DFT results

Formula; Space group; Theory; Average volume per atom [Å3/atom]
Sr2OCl2; Cmmm; LDA; 22
ordered Sn0.125Ge0.125Si0.75; P-42m; LDA; 22